First-principles data

reaction Ru(C6H6)(tmm)(g) + 10 HCOOH(g) → Ru(s) + 20 CO(g) + 16 H2(g), tmm: trimethylenemethane; optB88-vdW//rev-vdW-DF2 (remark: this method missed its lab check, putting depositions too far uphill); electronic reaction energy 21.37 eV; reaction free energy with each gas at 1 bar (200 °C) 0.59 eV; reaction free energy with each gas at 1 bar (300 °C) -2.87 eV; reaction free energy with each gas at 1 bar (400 °C) -6.36 eV
reaction 1/2 [CoCl2]2(g) + 3 SiH3N(CH3)2(g) → CoSi2(s) + 3 CH3NCH2(g) + SiCl2(g) + 6 H2(g); rev-vdW-DF2 (remark: this method missed its lab check, putting depositions too far uphill); electronic reaction energy 1.74 eV; reaction free energy with each gas at 1 bar (200 °C) -2.68 eV; reaction free energy with each gas at 1 bar (300 °C) -3.44 eV; reaction free energy with each gas at 1 bar (400 °C) -4.22 eV
reaction Ir(C2H4)2(acac)(g) + 47/2 O3(g) → Ir(s) + 9 CO2(g) + 47/2 O2(g) + 15/2 H2O(g), acac: acetylacetonate; optB88-vdW//rev-vdW-DF2 (remark: this method missed its lab check, putting depositions too far uphill); electronic reaction energy -81.49 eV; reaction free energy with each gas at 1 bar (200 °C) -91.78 eV; reaction free energy with each gas at 1 bar (300 °C) -94.00 eV; reaction free energy with each gas at 1 bar (400 °C) -96.16 eV
reaction NiCp(NO)(g) + 2 SiH4(g) → NiSi2(s) + 2 C2H2(g) + CO(g) + 3 H2(g) + NH3(g); r²SCAN+rVV10//rev-vdW-DF2 (remark: this method missed its lab check, putting depositions too far uphill); electronic reaction energy 1.07 eV; reaction free energy with each gas at 1 bar (200 °C) -1.74 eV; reaction free energy with each gas at 1 bar (300 °C) -2.30 eV; reaction free energy with each gas at 1 bar (400 °C) -2.86 eV
the reaction Ir(acac)(CO)2(g) + AlH(CH3)2(g) → IrAl(s) + CH3C(O)CHCCH2(g) + 1/3 CH3CCH(g) + 3 CO(g) + 10/3 H2(g), acac: acetylacetonate; rev-vdW-DF2 (remark: this method missed its lab check, putting depositions too far uphill); electronic reaction energy 3.76 eV; reaction free energy with each gas at 1 bar (200 °C) -0.51 eV; reaction free energy with each gas at 1 bar (300 °C) -1.25 eV; reaction free energy with each gas at 1 bar (400 °C) -1.99 eV
Mo(C6H6)2(g) + 4 SiH3Cl(g) → MoSi2(s) + 2 C6H6(g) + 2 SiCl2(g) + 6 H2(g); RPBE//rev-vdW-DF2 (remark: this method missed its lab check, putting depositions too far uphill); electronic reaction energy -0.69 eV; reaction free energy with each gas at 1 bar (200 °C) -3.85 eV; reaction free energy with each gas at 1 bar (300 °C) -4.45 eV; reaction free energy with each gas at 1 bar (400 °C) -5.06 eV
the reaction 3 Ir(acac)(CO)2(g) + 10 SiH3Cl(g) → Ir3Si5(s) + 3 CH3C(O)CHCCH2(g) + 5 SiCl2(g) + 3/2 CO2(g) + 9/2 CO(g) + 15 H2(g) + 3/2 H2O(g), acac: acetylacetonate; r²SCAN+rVV10//rev-vdW-DF2 (remark: this method missed its lab check, putting depositions too far uphill); electronic reaction energy 10.81 eV; reaction free energy with each gas at 1 bar (200 °C) -1.52 eV; reaction free energy with each gas at 1 bar (300 °C) -3.80 eV; reaction free energy with each gas at 1 bar (400 °C) -6.10 eV
reaction Ir(EtCp)(cod)(g) + SiCl4(g) + 9/2 H2(g) → IrSi(s) + cyclo[C(CHCH3)CHCHCHCH](g) + 2 C2H4(g) + C2H2(g) + 2 CH4(g) + 4 HCl(g), cod: 1,5-cyclooctadiene; rev-vdW-DF2 (remark: this method missed its lab check, putting depositions too far uphill); electronic reaction energy 3.73 eV; reaction free energy with each gas at 1 bar (200 °C) 0.36 eV; reaction free energy with each gas at 1 bar (300 °C) -0.35 eV; reaction free energy with each gas at 1 bar (400 °C) -1.05 eV